Simulation summary

With PBE0-D3(BJ)/SMD//B3LYP-D4, we obtain for the aqueous cleavage of the Zr-O bond of Zr(OSiH3)2(OH)-OSiH3 (a cluster model of a silicate of Zr) by HF2⁻ (3 further explicit waters, etchant at 1 mol/L, a path on which the metal first binds the new group) (remark: this method missed its lab check; another path, with a much lower barrier, may be taken instead; the metal has fewer neighbors than in many solids, so may react far more easily than its film; the metal may hold too few waters; ωB97M-V's barriers on metals are below measured ones; forms with a further bridge, which can be much lower, were left out) a free energy of activation ΔG_act (25 °C, max. rise from reactants or any prior minimum) of 56.0 kJ/mol and a decadic logarithm of the Eyring–Polanyi rate per bond in s⁻¹ at 25 °C with etchant at 1 mol dm⁻³ of 3.0.

Calculations on Ti–O bond cleavage in Ti(OH)3-OTi(OH)3 (a cluster model of TiO2) by HF in aqueous solution (1 extra explicit water, etchant concentration 1 mol dm⁻³, route on which the metal binds the new group first) with ωB97M-V/SMD//B3LYP-D4 (remark: this method missed its lab check; the metal has fewer neighbors than in many solids, so may react far more easily than its film; the metal may hold too few waters; ωB97M-V's barriers on metals are below measured ones; forms with a further bridge, which can be much lower, were left out) yield a free energy of activation ΔG_act (25 °C, max. rise from reactants or any prior minimum) of 59.4 kJ/mol and a decadic logarithm of the Eyring–Polanyi rate per bond in s⁻¹ at 25 °C with etchant at 1 mol dm⁻³ of 2.4.

With ωB97M-V/SMD//B3LYP-D4, we obtain for aqueous-phase Si–C scission by HF2⁻ in the SiF3-CH2Si(OH)3 cluster model of SiC or SiCO (associative pathway, 3 additional explicit waters, etchant concentration 1 mol/L) (remark: this method missed its lab check) a free energy of activation ΔG_act (25 °C, max. rise from reactants or any prior minimum) of 104.4 kJ/mol, a decadic logarithm of the Eyring–Polanyi rate per bond in s⁻¹ at 25 °C with etchant at 1 mol dm⁻³ of -5.5 and a log_10 of the per-bond second-order Eyring rate constant (M⁻¹ s⁻¹) at 25 °C in the dilute limit of -3.5.

With r2SCAN-D4/SMD//B3LYP-D4, we obtain for the aqueous cleavage of the Si-O bond of Si(OH)2-O in the ring Si(OH)2O(SiH2O)3 (a cluster model of SiO2) by HF with H3PO4 (explicit solvation by 3 extra waters, 1 molar etchant in preassociated form, associative channel) (remark: this method missed its lab check) a free energy of activation ΔG_act (25 °C, max. rise from reactants or any prior minimum) of 50.8 kJ/mol and a common logarithm of the transition-state theory (TST) rate per bond per second with 1 molar pre-associated etchant at 25 °C of 3.9.

Calculations on the aqueous cleavage of the Si-O bond of Si(OH)2-O in the ring Si(OH)2O(SiH2O)4 (a cluster model of SiO2) by HF2⁻ with NH4⁺ (explicit solvation by 3 extra waters, 1 molar etchant in preassociated form, associative channel) with ωB97M-V/C-PCM//B3LYP-D4 (remark: this method missed its lab check) yield a free energy of activation ΔG_act (25 °C, max. rise from reactants or any prior minimum) of 42.8 kJ/mol and a common logarithm of the transition-state theory (TST) rate per bond per second with 1 molar pre-associated etchant at 25 °C of 5.3.

Calculations on the aqueous oxidation of the Si-Si bond of SiHF2-SiH3 (a cluster model of silicon) by HO2⁻ (3 further explicit waters, etchant at 1 mol/L, a second alternative to the lowest path found, multistep oxidation) with DLPNO-CCSD(T)/CBS//B3LYP-D4 plus ωB97M-V/SMD solvation (remark: this method missed its lab check; rough, as a constrained structure stands in for a saddle) yield a free energy of activation ΔG_act (25 °C, max. rise from reactants or any prior minimum) of 39.3 kJ/mol.

With ωB97M-V/SMD//B3LYP-D4, we obtain for the aqueous reaction of the OH⁻ ion with TaO(OH)2-NHTaO(OH)2 (a model cluster for the oxidised surface of tantalum nitride) that breaks the Ta–N bond (microsolvated by 3 additional H2O, c(etchant) = 1 mol/L, bond hydrolysis) (remark: this method missed its lab check; the metal has fewer neighbors than in many solids, so may react far more easily than its film; the metal may hold too few waters; ωB97M-V's barriers on metals are below measured ones; forms with a further bridge, which can be much lower, were left out) a free energy of activation ΔG_act (25 °C, max. rise from reactants or any prior minimum) of 41.9 kJ/mol and a decadic logarithm of the Eyring–Polanyi rate per bond in s⁻¹ at 25 °C with etchant at 1 mol dm⁻³ of 5.4.

With LC-ωPBE-D3(BJ)/SMD//B3LYP-D4, we obtain for neutral hydrolysis of the Ti–N bond of TiF3-NHTi(OH)3 (a model cluster for the oxidized titanium nitride surface) in water (hydrolytic cleavage in neat water with 3 additional explicit waters) (remark: this method missed its lab check; the metal has fewer neighbors than in many solids, so may react far more easily than its film; the metal may hold too few waters; ωB97M-V's barriers on metals are below measured ones; forms with a further bridge, which can be much lower, were left out) a free energy of activation ΔG_act (25 °C, max. rise from reactants or any prior minimum) of 32.9 kJ/mol and a log10 of the pseudo-first-order Eyring rate constant per bond in s⁻¹ at 25 °C in pure water of 7.0.